Crystal & Case & Functional & Shortest bond length Mo-Mo [Å] & Longest bond length Mo-Mo [Å] & Bond length Mo-N (to the adsorbate) [Å] \\
\hline
clean Mo(110) surface & surface Mo atom (bonded to 10 Mo, and to N of the adsorbate; 0.1 Å above the adsorbate-free surface's top heavy atom) beside intact adsorbed pyrrole, coverage 0.89 per nm² & r2SCAN+rVV10 & 2.67 & 3.21 & 2.20 \\